Calculated properties

HSE06+D3(BJ) run on C29H23OP (space group Cc), pressure: 0.5 GPa (remark: doubtful: the cell isn't fully relaxed) finished: calculated smallest direct gap = 4.515 eV
PBE0 run on NaScSSe (space group R3m) finished: calculated smallest direct gap = 3.972 eV
DFT (r2SCAN) run on Sc4N2Te3 (space group Pnma), uniaxial strain ε = -1.5% along [100] finished: calculated smallest direct gap = 1.350 eV
TPSSh run on MgCd3S2Se2 (space group R3m), +1% biaxial strain in the (0001) plane finished: calculated smallest direct gap = 1.219 eV